Simulation summary

Calculations on wurtz-stannite CdCu2SiSe4 with DFT (PBEsol) yield an average surface energy of the equilibrium crystal shape of 0.29 J m⁻², an area fraction of the dominant facet family in the Wulff shape of 44 %, a Wulff shape flatness of 1.52 and a nanoparticle formation energy (size 5 nm) of -0.305 eV atom⁻¹.
With DFT (r2SCAN), we obtain for a neutral Te vacancy in Ga2SiTe [I-42d] (Te-rich) a defect formation enthalpy ΔH_f of 3.34 eV.
With r2SCAN+U, we obtain for VTi2O5 [No. 63] a shear modulus of 74 GPa and a Young's modulus (Y) of 197 GPa.
With DFT (r2SCAN), we obtain for BaMg5As4 [P-3m1] a calculated E_g of 1.14 eV.
Calculations on SbTeSe3 [P21/m] with optB86b-vdW yield a heat of formation of -0.04 eV atom⁻¹.
With HSE06 with spin-orbit coupling where it matters, over all directions, we obtain for TiPbO4 [No. 109] (carriers: electrons) an effective mass of electrons of 0.40 m_e.
Calculations on Ag2GeSe2S [No. 36] with DFT (r2SCAN) yield a r2SCAN high-frequency relative permittivity of 8.58.
Calculations on the (102) surface of Cu5Sn2Te7 [C2] with DFT (r2SCAN) (remark: on (102), next to Sn and Te) yield a ΔE‡_diss from H2(g) (r²SCAN) of 0.79 eV, a r2SCAN transition-state energy for H2 dissociation of 0.79 eV and a r2SCAN final-state (FS) energy of H2 split into neighbouring adsorbates of 0.28 eV.
With DFT (r2SCAN), we obtain for W2Al [I4/mcm] a mass per unit volume of 14.31 g/cm^3, a cohesive energy E_c of 6.33 eV atom⁻¹ and a DOS at the Fermi level of 0.457 per eV per atom.
Calculations on a (0001)-oriented surface of Sc4S [No. 166] with r2SCAN+rVV10 yield a vacuum work function of 3.67 eV.
With hybrid DFT (HSE06), we obtain for Sr3Y(BO3)3 [R-3] a calculated smallest valence-to-conduction band separation at the same k-point of 6.47 eV and a calculated band-gap energy (incl. SOC) of 6.44 eV.
In experiments on NbS3 (P-1), the density is 4.143 g/cm³ (distorted ZrSe3 type). With r2SCAN+rVV10, we obtain for niobium trisulphide-I [No. 2] a mass per unit volume of 4.09 g/cm^3, an E_hull (compound itself excluded from the hull) of 21 meV atom⁻¹ and a cohesive energy E_c of 4.95 eV atom⁻¹.
With a learned potential, on slabs that it relaxed and DFT didn't, we obtain for FeVMoO7 [P-1] a mean surface energy γ of the equilibrium morphology (slabs relaxed by ML force field, not by DFT) of 0.48 J m⁻², a fractional contribution of the dominant facet family to the Wulff surface area, using MLFF-relaxed rather than DFT-relaxed slabs of 40 %, a flatness of the Wulff polyhedron based on surface slabs relaxed only with a machine-learned force field of 1.46, an equilibrium morphology elongation (slabs optimised with an ML potential, not with DFT) of 1.27 and a sphericity of the equilibrium crystal shape from slabs relaxed with a machine-learning potential rather than DFT of 0.85.
Calculations on NdNi2Ge2 [I4/mmm] with DFT (r2SCAN) yield a mass per unit volume of 8.10 g/cm^3, an E_hull (compound itself excluded from the hull) of -46 meV atom⁻¹ and a DOS at the Fermi level of 0.67 per eV per atom.
Calculations on PdSr2O3 [No. 71] with hybrid DFT (HSE06) yield a calculated E_g of 2.07 eV.
With RPBE, we obtain for the (041) surface of SrRhSn4 [Cmcm] a specific surface energy of 0.44 J m⁻².
Calculations on YCa7F16 [No. 225] with PBE0 yield a V/N of 13.7 Å³/atom.
With the study of doping limits (r2SCAN, against HSE06's band edges), we obtain for BeZnO2 [No. 122] a depth of the n-type pinning level below the bottom of the conduction band of 0.04 eV and a lowest Fermi level attainable by p-type doping, referenced to the VBM of 0.47 eV.
With DFT (r2SCAN), we obtain for Rh2NbAl [P4/mmm] a net magnetic moment μ of 0.00 μ_B/atom.
Calculations on cesium at the magnesium position in cubic magnesium dioxide with the study of a defect (r2SCAN, against HSE06's band edges, with one trapped carrier's self-interaction removed) yield a defect formation energy at mid-gap under the most favorable growth conditions of 3.95 eV.
With DFT (r2SCAN), we obtain for hexagonal perovskite Ru2MgBa3O9 a calculated E_g of 1.37 eV.
Calculations on Au3Pt2Ce [No. 44] with DFT (r2SCAN) (remark: the magnetic order is undecided) yield a max. atomic moment of 0.91 μ_B, a magnetisation μ_0M of 0.00 T and an absolute value of the spin polarization at E_F of 0.00 %.
With DFT (r2SCAN), we obtain for ZrPbTl2Se4 [No. 15] a net magnetic moment μ of 0.00 μ_B/atom.
With hybrid DFT (HSE06), we obtain for ordered Mg0.5Zn0.5Te0.5Se0.5 [No. 160] a calculated E_g of 2.48 eV.
With DFT (r2SCAN), we obtain for the (131) surface of Nb3Be3Ga2 [Cmcm] a specific surface energy of 2.53 J m⁻².
Calculations on RaCu2BiSb [P4/nmm] with r2SCAN+rVV10 yield a heat of formation of -0.43 eV atom⁻¹.
With hybrid DFT (HSE06), we obtain for AgInCr4S8 [F-43m] a calculated smallest valence-to-conduction band separation at the same k-point of 1.36 eV.
Calculations on SnFeLaCaO6 [No. 7] with r2SCAN+U yield a heat of formation of -2.69 eV atom⁻¹.
Calculations on V2O5H3 [No. 8] with hybrid DFT (HSE06) yield a calculated E_g of 2.31 eV.
With PBE0, we obtain for FeSi8As7S8 [P1] an electronic band gap at the PBE0 level of 1.51 eV.
With DFT (r2SCAN), we obtain for a (010)-oriented surface of IrLa2O6 [No. 19] a specific surface energy of 0.89 J m⁻².
Calculations on KIn2Ga2 [I4/mmm] with r2SCAN+rVV10 yield an elongation of the equilibrium crystal habit of 1.18, a Wulff shape flatness of 1, an area fraction of the dominant facet family in the Wulff shape of 37 %, an average surface energy of the equilibrium crystal shape of 0.70 J m⁻², a nanoparticle formation energy (size 5 nm) of -0.085 eV atom⁻¹ and a Wulff crystal sphericity of 0.96.